DFT results

CuNaO₂ [Cmcm, No. 63]
functional: r2SCAN+U
ΔHf: -1.13 eV per atom

Mn₃Pb₂Se₃Br₄ [C2/m, No. 12]
functional: r2SCAN+U+rVV10
ΔHf: -0.99 eV per atom

MgMnTeO6 [P312]
functional: HSE06
calculated band-gap energy: 4.01 eV

Al₄CaAs₄ [P3m1, No. 156]
functional: r²SCAN
volume per atom: 23.1 Å³ per atom

Cd₅Cu₂Cs₄S₈ [C2, No. 5]
functional: r²SCAN
compression modulus: 26 GPa

Ni₃B₇O₁₃I [R3c, No. 161], temperature: 300, mass of: I, mass: 300.0
functional: Boltzmann equation in r2SCAN+U, with I's mass set to 300
remark: without scattering by spins
r2SCAN+U phonon thermal conductivity in the b direction at 300 K from the Boltzmann transport equation with one element's atomic mass changed: 4.24 W/(m K)
lattice thermal conductivity along the c axis at 300 K (BTE, r2SCAN+U, one element's mass altered): 5.80 W/(m K)

Ta₂CaNaO₄F [P6̄c2, No. 188]
functional: r²SCAN
mass per unit volume: 7.63 g/cm3
E_compound − E_competing phases: 100 meV/atom
crystal binding energy relative to isolated atoms: 6.33 eV per atom

LaTlSe₂ [R3̄m, No. 166], temperature: 600, bands: hse06, carriers: holes, doping: 19
functional: strained cells' levels (r2SCAN, without spin-orbit coupling)
valence-band deformation potential: 2.1 eV

Ta₃InSe₂ [P4/mmm, No. 123]
functional: PBEsol
ΔHf: -0.40 eV per atom

Mg5Al6O14 [P-1]
functional: r²SCAN
E_compound − E_competing phases: 34 meV/atom
crystal binding energy relative to isolated atoms: 5.97 eV per atom

Nb₄C₃O₂ [Cm, No. 8]
functional: r²SCAN
shear modulus: 130 GPa
modulus of elasticity in tension: 322 GPa

WCu₂O₄ [P1̄, No. 2]
functional: Boltzmann equation in r2SCAN
orientation-averaged phonon thermal conductivity at 300 K from r²SCAN Boltzmann transport calculations: 1.20 W/(m K)
lowest directional κL at 300 K (r2SCAN, phonon BTE): 0.72 W/(m K)
anisotropy factor κ_lat(max)/κ_lat(min) at T = 300 K from the BTE with the r2SCAN meta-GGA: 2.32
mean relative phonon linewidth at 300 K (BTE, r2SCAN): 3.79 %
wave-like tunneling fraction of the lattice thermal conductivity at 300 K from the Boltzmann transport equation with r2SCAN: 30.15 %

NdCrO4 [I41/amd]
functional: r2SCAN+U
ΔHf: -2.75 eV per atom

Pd₃Ca₆SrO₁₂ [C2, No. 5]
functional: r2SCAN with the gap of HSE06, with independent particles
extinction coefficient k of the film at 193 nm: 1.18
film refractive index at 193 nm: 2.25

MoNbTi₃C₅ [R3m, No. 160]
functional: r²SCAN
volume per atom: 10.4 Å³ per atom

Ga₂ZnGeAs₄ [I4̄2m, No. 121]
functional: r²SCAN
volume per atom: 22.6 Å³ per atom